Simulation summary

Compound	System	Functional	Remark	Ni 2p3/2 core-level shift with respect to the substrate line [eV]
bare NiSi(010), in the setting Pnma, whose b is the shortest axis	surface Ni atom (bonded to 5 Si, and to 2 C of the adsorbate; 0.2 Å above the adsorbate-free surface's top heavy atom) beside reacted MgCp2 (split into C5H5Mg (on Ni) and C5H5 (on Ni and Si)), coverage 0.89 per nm²	RPBE ΔSCF on r²SCAN+rVV10 geometries	its lab check passed, but had no case like this; the thin slab distorts; the surface is metastable, as it has a lower form; other products may be lower	-0.88